the gas-phase reaction PtBr3 → PtBr2 + Br by PBE0-D3(BJ) => Pt-Br distance to the leaving ligand in the reactant 2.322 Å, total Wiberg-Mayer bond order to the leaving ligand 0.75, relaxed force constant of the bond that breaks 244 N/m, Bader charge on the leaving ligand in the reactant -0.21 e, electronic dissociation energy to unrelaxed fragments 272 kJ/mol